First-principles data

Formula & Symmetry & Case & Functional & Remark & Formation energy [eV per atom] \\
\hline
cubic AgHgF$_{3}$ & Pm$\bar{3}$m, No. 221 & - & GGA-PBEsol & - & -0.95 \\
monoclinic In$_{2}$Ga$_{2}$Bi$_{2}$AsSb & C2, No. 5 & - & r²SCAN+rVV10 & doubtful: it includes the strain energy of another functional's geometry & -0.12 \\
trigonal Sn$_{6}$N$_{6}$TeS$_{2}$ & P$\bar{3}$1m, No. 162 & - & HSE & - & 0.39 \\
cubic LaCu$_{3}$O$_{4}$ & Pm$\bar{3}$n, No. 223 & - & r²SCAN+D3(BJ) & - & -1.58 \\
rhombohedral Zr$_{4}$C$_{3}$O & R$\bar{3}$m, No. 166 & - & vdW-DF-C09 & doubtful: it includes the strain energy of another functional's geometry & -1.54 \\
BaTi2O5 & C2/m & - & HSE & doubtful: it includes the strain energy of another functional's geometry & -3.28 \\
FeCo4Ni3 & Pmm2 & - & GGA-PBEsol & - & 0.01 \\
monoclinic HfZr$_{2}$PdNi$_{3}$P$_{4}$ & Pm, No. 6 & - & SevenNet-l3i5 (machine-learned potential) & - & -1.02 \\
Au3AlSbP & P21/m & - & r²SCAN & doubtful: it includes the strain energy of another functional's geometry & -0.03 \\
rhombohedral Pb$_{2}$Hg$_{2}$SeTe$_{3}$ & R$\bar{3}$m, No. 166 & - & optB88-vdW & doubtful: it includes the strain energy of another functional's geometry & -0.28 \\
hexagonal Pb$_{6}$Se$_{5}$S & P$\bar{6}$2m, No. 189 & - & r²SCAN & - & -0.62 \\
monoclinic Ni$_{2}$TeSe$_{3}$ & C2/m, No. 12 & - & rev-vdW-DF2 & - & -0.29 \\
trigonal ZnHg$_{4}$S$_{5}$ & P3m1, No. 156 & - & GGA-PBEsol & - & -0.28 \\
trigonal Ni$_{2}$Au$_{3}$CuSn$_{6}$ & P$\bar{3}$1m, No. 162 & - & MACE-MPA-0 (machine-learned potential) & - & -0.20 \\
Cu2SiSe3 & Cm & Cm order with 50% unlike pairs & optB86b-vdW & - & -0.17 \\
tetragonal Ti$_{3}$RuZn$_{2}$ & I4/mmm, No. 139 & I4/mmm ordering, 56% unlike pairs & GGA-PBEsol & - & -0.36 \\